We ran r²SCAN+rVV10 on HCl-treated amorphous Al₂O₃ (bare before treatment, 9.9 HCl/nm² adsorbed) (cell area 1.11 nm²) (remark: a rebuilt layer, which a real surface needn't reach; from a provisional projection; one patch of a glass that a learned potential made) and found that its mean ICOHP of the intact back bonds to O before the modification (lifted surface Al bonded to 3 Cl of the added atoms) is -4.88 eV and its mean ICOHP of the intact back bonds to O after the modification (lifted surface Al bonded to 3 Cl of the added atoms) is -4.87 eV.

When HF-treated amorphous InGaZnO₄ (bare before treatment, 1.7 HF/nm² adsorbed) (cell area 1.16 nm²) is calculated with r²SCAN+rVV10 (remark: a rebuilt layer, which a real surface needn't reach; from a provisional projection; one patch of a glass that a learned potential made), the mean ICOHP of the intact back bonds to O before the modification (surface Ga bonded to 1 F of the added atoms) is -5.68 eV and the mean ICOHP of the intact back bonds to O after the modification (surface Ga bonded to 1 F of the added atoms) is -5.62 eV.

We ran r²SCAN+rVV10 on the initially bare monoclinic HfO₂ (-111) surface after exchanging 3.1 O nm⁻² for 2 Br apiece (cell area 1.31 nm²) (remark: from a provisional projection) and found that its mean ICOHP of the intact back bonds to O before the modification (surface Hf bonded to 1 Br of the added atoms) is -4.43 eV and its mean ICOHP of the intact back bonds to O after the modification (surface Hf bonded to 1 Br of the added atoms) is -4.54 eV.

When fully dehydroxylated, siloxane-bridged α-quartz SiO₂(0001) following uptake of 1.4 HBr/nm² on the clean surface (cell area 1.44 nm²) is calculated with r²SCAN+rVV10 (remark: a rebuilt layer, which a real surface needn't reach; from a provisional projection), the mean ICOHP of the intact back bonds to O before the modification (surface Si bonded to 1 Br of the added atoms) is -9.12 eV and the mean ICOHP of the intact back bonds to O after the modification (surface Si bonded to 1 Br of the added atoms) is -8.75 eV.

We ran r²SCAN+rVV10 on hydroxylated anatase TiO₂(001), with 4.7 terminal OH per nm², after replacing 0.8 OH per nm² by F (cell area 1.28 nm²) (remark: from a provisional projection) and found that its mean ICOHP of the intact back bonds to O before the modification (surface Ti bonded to 1 F of the added atoms) is -4.66 eV and its mean ICOHP of the intact back bonds to O after the modification (surface Ti bonded to 1 F of the added atoms) is -4.76 eV.